Calculated properties

## MoCl3⁻ formation by electron attachment to gas-phase MoHCl3 with loss of a neutral hydrogen atom
ωB97M-V//ωB97X-D3(BJ) results
remark: not checked against measurements
thermochemical threshold Eth(0 K): -0.16 eV

## gas-phase dissociative ionization e⁻ + Se(NH2)(NEtMe) → Se(NH2)⁺ + NEtMe + 2 e⁻
ωB97M-V//ωB97X-D3(BJ) results
remark: not checked against measurements; spin-contaminated
thermochemical threshold Eth(0 K): 10.42 eV

## gas-phase dissociative electron attachment e⁻ + MgEt(OH) → MgEt + OH⁻
B2GP-PLYP-D3(BJ)//ωB97X-D3(BJ) results
remark: not checked against measurements
thermochemical threshold Eth(0 K): 2.95 eV

## gas-phase ion-pair formation e⁻ + In(C5Me5) → In⁺ + C5Me5⁻ + e⁻
PBE0-D3(BJ)//ωB97X-D3(BJ) results
remark: not checked against measurements
thermochemical threshold Eth(0 K): 7.38 eV

## gas-phase dissociative electron attachment e⁻ + Ni(MeCp)F → Ni(MeCp) + F⁻
ωB97M-V//ωB97X-D3(BJ) results
remark: not checked against measurements
thermochemical threshold Eth(0 K): 1.85 eV

## the gas-phase ion-pair formation e⁻ + CHFBrI → CHFBr⁺ + I⁻ + e⁻
PBE0-D3(BJ)//ωB97X-D3(BJ) results
remark: not checked against measurements
thermochemical threshold Eth(0 K): 7.46 eV

## I⁻ + YI(OH)⁺ ion-pair channel of gas-phase YI2(OH) under electron impact
CCSD(T)//ωB97X-D3(BJ) results
remark: not checked against measurements
thermochemical threshold Eth(0 K): 7.07 eV

## Cl⁻ + Zn(NiPr2)⁺ ion-pair channel of gas-phase ZnCl(NiPr2) under electron impact
r²SCAN-D4//ωB97X-D3(BJ) results
remark: not checked against measurements; a ground state's spin is unsure
thermochemical threshold Eth(0 K): 7.88 eV